First-principles data

## scheelite lutetium orthovanadate, point defect La_V, dopant: La, 25%
DD-RSH-CAM results
remark: doubtful
computed largest spacing between adjacent energy levels near the Fermi level: 3.928 eV
measured: undoped LuVO4 (I41/amd): band gap 3.8 eV (single crystal)